Computed values

[LAK on r2SCAN geometries] a-In-Ga-O (cation ratio In:Ga = 1:1), In atom (bonded to 5 O at 2.08 to 2.18 Å), defect-free, quenched sample 5 (remark: such values missed their lab check, which had only other elements; a learned potential made the glass): ¹¹⁵In quadrupolar coupling constant C_Q = -181 MHz
[DFT (PBEsol)] (404̄3) TB in WC-type TaN (remark: not checked against measurements; a lower structure may exist; the cut leaves faces that lie above the crystal's plain ones): work of separation = 4.20 J/m²
[DFT (r2SCAN)] amorphous In-Ga-Zn oxide (In:Ga:Zn = 2:3:1), Ga atom (bonded to 4 O; 2.77 Å from the defect) at an O vacancy (charge +2; the missing O was bonded to 3 In; nearest metals In at 2.2 Å, In at 2.4 Å, In at 2.7 Å, Ga at 2.8 Å and Zn at 3.3 Å) (remark: not checked against measurements; a learned potential made the glass; without the cell's charged background, about 0.2 eV higher per unit of positive charge; with the core hole its sign may differ): initial-state Ga 1s core-level binding energy shift relative to the Ga average in the defect-free film = -0.38 eV, Ga 1s binding energy shift in the initial-state approximation, relative to the same atom without the defect = 0.29 eV
[DFT (r2SCAN)] monoclinic ZrO₂, complex of Sc on the Zr site and Hf on the Zr site (Sc_Zr–Hf_Zr), charge -1, atom: Sc with 7 O at 2.07 to 2.33 Å, part of the defect: ground-state partial charge on scandium from Bader analysis = 2.11 e
[hybrid DFT (HSE06)] cassiterite (SnO₂), In on the Sn site (In_Sn), charge +1, spin 1, about C2v symmetry, nucleus: Sn with 6 O at 2.06 to 2.07 Å, 3.73 Å from the atom with the most spin, mean of 2 alike: ∫(ρ↑ − ρ↓) dV over the atom's Voronoi cell = 0.000 electrons
[DFT (r2SCAN)] Si vacancy with added H near the interface of HfO2/SiO2 on Si0.75Ge0.25(001) strained to Si, 3.1 Å into the Si0.75Ge0.25 from interface 1, the upper (001) face of Si0.75Ge0.25 against SiO2 (remark: one site in one model; the defect moves or rebonds away from this site; not checked against measurements): passivation energy ΔE_pass w.r.t. molecular H₂ at EF − E_VBM = Eg/2 in Si₀.₇₅Ge₀.₂₅ (< 0 if exothermic) = -0.70 eV
[RPBE] diffusion of the pair of substitutional Ru and a vacancy on Ti sites in bulk C54 TiSi2 (remark: not checked against measurements): activation energy for migration = 3.90 eV
[DD-RSH-CAM] ordered Ga₀.₈₇₅Al₀.₁₂₅As (F4̄3m, No. 216), N on the As site (N_As), an ordered alloy, on the 16e site with 1 Al + 3 Ga neighbours at a mean 2.45 Å: shortest N–Al separation, defect charge 0 = 1.95 Å, off-centre displacement of the N atom at charge 0 = 0.03 Å